[rev-vdW-DF2] CH3N(CH2)CH3 adsorbed on Al-terminated Ni2Al3(10-11): net atoms-in-molecules (AIM) charge of the adsorbate = -0.85 e, work-function difference between the surface with and without the adsorbate, one adsorbate per 1.21 nm² = -0.63 eV, highest unscaled harmonic adsorbate frequency ω_max = 3013 1/cm
[r²SCAN ΔSCF on r²SCAN+rVV10 geometries] amorphous Ta2O5 with 4.7 OH per nm², O atom (in C6H17HfN2O; bonded to H and Hf; accepting 2 H bonds from O) of the adsorbed product of the step O-Hf(NEtMe)3* + H2O → O-Hf(NEtMe)2(OH)* + HNEtMe (earlier: Hf(NEtMe)4 binds at O-H and loses NEtMe as HNEtMe), coverage 0.79 per nm² (remark: its lab check passed, but had no case like this; one small patch, and a learned potential made the glass; the surface is metastable, as it has a lower form; the product may have lower forms): O 1s BE (vs. E_vac of the adsorbate-free surface, one-point calibration to experiment) = 536.16 eV, O 1s core-level shift with respect to the substrate line = 0.93 eV, O 1s XPS shift due to initial-state effects, measured from the substrate's own peak = -0.42 eV, final-state term of ΔE_B(O 1s) relative to the substrate peak = 1.35 eV
[rev-vdW-DF2] otherwise H-covered Si(110), band of the rock of CH3 bonded to Ga (the 2nd highest in wavenumber of 3 such; 2 modes per cell) at the reacting site after the step Ga(CH3)3(g) → Ga(CH3)2* + CH3* (at two bonded surface atoms (bare Si and bare Si)), 1.3 nm² cell (remark: not checked against measurements; the product may have lower forms): absolute IR intensity A per cell (E-field perpendicular to the surface) = 1.5 km/mol
[r2SCAN] diffusion of Sn through the fcc Ir lattice (remark: this method missed its lab check): E_m of the Sn–vacancy complex on Ir sites = 2.67 eV
[ωB97M-V//ωB97X-D3(BJ)] pre-reactive complex in the gas-phase insertion reaction of SiH2I2 with GeH2 to give GeH2ISiH2I, multiplicity = 1 (remark: not checked against measurements): enthalpy minus the summed enthalpies of the isolated reactants, all at 298 K = -44.0 kJ mol⁻¹
[r²SCAN-D4/SMD//B3LYP-D4] two-HF pathway for In–O cleavage in the In(OH)2(H2O)-OIn(OH)2(H2O) model of In2O3 in aqueous solution, alternative to the lowest reaction path found, bond from metal to entering group formed first, 3 extra explicit waters, c(etchant) = 1 mol/L, etchant fragments already together (remark: this method missed its lab check; the metal has fewer neighbors than in many solids, so may react far more easily than its film; the metal may hold too few waters; ωB97M-V's barriers on metals are below measured ones; forms with a further bridge, which can be much lower, were left out): activation free energy at 25 °C (largest rise from the reactants or any earlier minimum) = 49.8 kJ mol⁻¹
[HISS] HfZrO4 (space group Pc), N on O's site, on the O site with 2 Hf + 2 Zr neighbours at a mean 2.19 Å, net spin 1 μB at charge 0 and 0 μB at charge -1, in a metastable form at charge 0 (remark: one charge is never the lowest (negative U); the host also self-traps holes; such barriers missed their lab check, and real ones can be far lower): Marcus activation energy for hole capture by the defect in charge state -1 = 0.13 eV
[r²SCAN+rVV10] regular Si-O bond near the interface of nitrided SiO2 on Si(001), 0.9 Å into the amorphous SiO2 from interface 1, total charge 0, reaction: among the atoms of Si-O + H2O, a step that breaks O-H and forms Si-O and O-H (remark: one path at one site in one model; not checked against measurements): relative energy of the final state (zero: separated neutral site and H2O gas molecule) = 1.13 eV
[PBEsol on r²SCAN geometries] TiB2 (space group P6/mmm, no. 191), substitutional Ga impurity at the Ti site (GaTi), chemical potentials bounded by the elemental phases or spontaneous vacancy formation, competing compounds not considered (remark: not checked against measurements; may not be converged with the cell's size): heat of solution of bulk gallium at the Ti-rich limit = 5.51 eV, heat of solution of bulk gallium at the B-rich limit = 2.12 eV
[r2SCAN] O migration along the hcp Ti (10-11)[1-210] symmetric tilt GB (remark: this method missed its lab check): E(substitutional O) − E(most stable O state there) = 2.01 eV, E(O_i) − E(most stable O state there) = 0.00 eV
[transition-state theory on HSE06-D3(BJ)//r²SCAN+rVV10 with a CCSD(T) cluster correction] Ge(111):H (1 H per top Ge), etch step (*Ge)SiH2F + HF(g) → *GeH + SiH2F2(g) (HF breaking the last Si-Ge back bond), A_cell = 1.25 nm² (remark: r2SCAN+rVV10 missed its lab check on barriers): log₁₀[r(1 Torr, 25 °C)/s⁻¹] for reaction from the gas phase (r per free site) = -20.9, log₁₀[r(1 Torr, 250 °C)/s⁻¹] for reaction from the gas phase (r per free site) = -10.9, log₁₀[r(1 Torr, 600 °C)/s⁻¹] for reaction from the gas phase (r per free site) = -5.5, decadic logarithm of the barrier-crossing rate constant in s⁻¹ from the adsorbed state at 25 °C = -15.3, decadic logarithm of the barrier-crossing rate constant in s⁻¹ from the adsorbed state at 250 °C = -3.8
[r2SCAN] GaAl3P4 (space group P-43m, no. 215), substitutional Cd impurity at the Ga site (CdGa), ordered alloy: Q_Bader(Cd), q = +1 = 0.61 e, Q_Bader(Cd), q = 0 = 0.60 e, Q_Bader(Cd), q = -1 = 0.59 e
[HSE06 on r²SCAN geometries] α-Ga2O3 (R-3c) with Mo at 3.12% of the Ga positions and a dopant density of 1.3 × 10²¹ /cm³, non-SOC calculation, ordered array of neutral impurities, host at its undoped r2SCAN lattice constants (remark: not checked against measurements): mean position of the minority-spin Mo d resonance in the conduction band with respect to the valence band top = 6.93 eV, bottom of the minority-spin Mo d level in the conduction band above the valence band edge = 6.75 eV, top of the minority-spin Mo d level in the conduction band above the valence band edge = 7.19 eV, occupancy of the minority-spin Mo d resonance in the conduction band = 0.0 %, share on Mo of the minority-spin Mo d level in the conduction band = 67 %
[binary-encounter-Bethe (BEB) theory on Hartree-Fock orbitals with an ωB97M-V threshold] gaseous BCl2(NEt2), name: dichloro(diethylamino)borane (remark: this method missed its lab check): peak value of the total electron ionisation cross-section Q_ion = 19.9 Å²
[HSE06 ΔSCF] GaN capped with Si3N4 on its polar surfaces, Si atom (bonded to 4 N at 1.70 to 1.78 Å; 3.4 Å from the defect's centre; 3.2 Å into the amorphous Si3N4 from the interface at the N face (000-1) of GaN) at an N vacancy (charge +1; 4.0 Å into the amorphous Si3N4 from the interface at the N face (000-1) of GaN) in a stack (remark: atoms' shifts narrowly missed their lab check; one small model of the interface; the frozen core made Si's shifts 12% too large in test molecules): Si 2p BE shift (reference: mean peak position inside the amorphous Si3N4, defect absent) = 0.39 eV
[harmonic transition-state theory on rev-vdW-DF2] reaction TiCp2(NH)* + H* → TiCp(NH)* + CpH* on N/Ti-terminated TiN(100) (remark: this method missed its lab check on barriers; only an estimate, as no saddle converged): log10 of the forward rate constant in site⁻¹ s⁻¹ at 200 °C and unit coverages = 4.6, log10 of the forward rate constant in site⁻¹ s⁻¹ at 300 °C and unit coverages = 6.2, log10 of the forward rate constant in site⁻¹ s⁻¹ at 400 °C and unit coverages = 7.3, log₁₀(k_−1/s⁻¹), reverse step, per site with θ = 1 for each reacting adsorbate, T = 300 °C = 10.2